[r2SCAN] Hf5Ge3 [P63/mcm, No. 193], Al incorporated on the Ge sublattice, 1 in 12: electronic DOS in a window of about ±0.4 eV centered on the Fermi energy = 0.453 states/eV per atom
[rev-vdW-DF2] TiNb14Al [P4/mmm, No. 123]: electronic DOS in a window of about ±0.4 eV centered on the Fermi energy = 1.216 states/eV per atom
[optPBE-vdW] (11-20) MgHgI2 surface [R-3m, No. 166], 8.2 Å film (remark: doubtful: the cells may differ in a second way, such as a distortion that only some of them made, so their differences needn't come from the stated change): CBM depth below vacuum = 3.05 eV
[HSEsol] Cu2Al5 [I4/mmm, No. 139]: electronic DOS in a window of about ±0.2 eV centered on the Fermi energy = 0.316 states/eV per atom